Computed values

formula & symmetry & functional & energy of formation [eV per atom] \\
\hline
NaInSnSe4 & I-4 & r2SCAN+rVV10 & -0.7 \\
LiIn2S3Br & Ima2 & r2SCAN+rVV10 & -1.0 \\
Ti15OsSi16 & Cm & r2SCAN meta-GGA & -0.7 \\
ZrFeAl & Amm2 & r2SCAN meta-GGA & -0.4 \\